Computed values

Formula & Case & Functional & Remark & Result \\
\hline
bare C54-phase TiSi$_2$(001) & acetylacetone (enol) adsorbed, 1.57 nm² cell & optB88-vdW//r²SCAN+rVV10 & not checked against measurements; the slab has a lower form & energy of molecular adsorption, with negative values meaning bound -2.38 eV \\
*CCO → *C2 + *O on Ru(0001) predosed with oxygen to 13.8 atoms nm⁻² & 1.02 nm² cell & r²SCAN+rVV10//rev-vdW-DF2 & the same calculation in rev-vdW-DF2 missed its lab check on clean surfaces' barriers & E$_a$ from the adsorbed reactant 4.52 eV; activation energy of the reverse reaction from the separately adsorbed products 0.98 eV; coverage-induced shift of the transition-state energy from its clean-surface value, both relative to the gas phase 4.23 eV \\